{"compound": "Y₂Ir₄Ga₃Sn", "space_group": "P4̄m2", "method": "r²SCAN", "V/N [Å3/atom]": 19}
{"compound": "Tl₂ScInF₆", "space_group": "R3̄", "method": "r²SCAN", "shortest Sc–F distance [angstrom]": 2.02, "shortest In–F distance [angstrom]": 2.68, "shortest Tl–F distance [angstrom]": 2.78}